Computed values

crystal; symmetry; system; functional; remark; quadrupole interaction constant eQV_zz/h for zirconium-91 [MHz]
Hf1 O4 Zr1; Pc, monoclinic; Mg–Ta complex (Mg_Hf–Ta_Hf), polar orthorhombic phase, Hf and Zr in alternate (001) planes, charge -2, spin 1/2, about C1 symmetry, nucleus: Zr with 7 O at 2.04 to 2.27 Å, 3.41 Å from the atom with the most spin; r²SCAN on HSE06 geometries; not checked against measurements; -20.3